Calculated properties

Formula & Symmetry & System & Theory & Theoretical band gap [eV] \\
\hline
hexagonal CaAgBi & P6$_{3}$mc & at a pressure of 2 GPa & r2SCAN+SOC & 0.00 \\
monoclinic V$_{2}$Sn$_{3}$S$_{10}$ & C2/m & constrained to the V$_{2}$Sn$_{3}$Se$_{10}$ lattice & PBEsol+DMFT & 0.00 \\
Ta5Au3 & P4/mmm & on the lattice of Zr5Au3 & PBEsol & 0.00 \\
orthorhombic Ba$_{2}$SrY$_{3}$Ag$_{3}$Ga$_{3}$ & Imm2 & - & BLYP & 0.00 \\
monoclinic PbTi$_{3}$O$_{7}$ & P2$_{1}$/m & ε = -3% along [100], all other strain components zero & r2SCAN & 2.33 \\
MgGa2SnN4 & Pmm2 & -1.2% uniaxial strain along [010] & PBEsol & 0.46 \\
tetragonal ordered CoGa$_{0.8}$Al$_{0.2}$ & P4/mmm & -1.5% axial strain in the [110] direction & HSE06 & 0.00 \\
HfZr2Rh3 & Immm & -0.5% biaxial strain in the (001) plane & OFR2 & 0.00 \\